Calculated properties

Crystal; Case; Theory; Remark; Adsorption energy with surface reaction, referenced to the gas-phase molecule (exothermic negative) [eV]
Ta(NMe2)5 adsorbed on amorphous SiO2 with 4.1 OH per nm²; coverage 0.69 per nm², reacted: TaC10H31N5 (with H from the surface, on O); HSE06-D3//r²SCAN+rVV10; "the same calculation in r2SCAN+rVV10 missed its lab check; one small patch, and a learned potential made the glass; the surface is metastable, as it has a lower form; other products may be lower"; -2.14
Si(100)-(2×1) with one Cl on each dimer atom and adsorbed MoO2Cl2; coverage 0.85 per nm², reacted: MoO2Cl3 (with Cl from the surface, on Si); r²SCAN+rVV10; "not checked against measurements; other products may be lower"; -0.51
acetylacetone (enol) adsorbed on bare monoclinic HfO2(-111); coverage 0.76 per nm², reacted: split into C5H7O2 (on Hf) and H (on O), 1 O-H bond opened; RPBE-D3//r²SCAN+rVV10; other products may be lower; -2.21